DFT results

| Crystal | Symmetry | Case | Method | Electron affinity (EA) [eV] |
|---|---|---|---|---|
| HgBeS2 | Pmn2_1 | (010) face, 7.6 Å film | DFT (r2SCAN) | 3.9 |
| BeSr3N2O | P4/mmm | (110) face, 13.2 Å film | r²SCAN+rVV10 | 1.7 |
| TaAgRb2S4 | Fddd | (010) face, 13.5 Å film | DFT (r2SCAN) | 2.7 |
| ZrBaN2 | P4/nmm | (100) face, 4.1 Å film | DFT-PBEsol | 1.4 |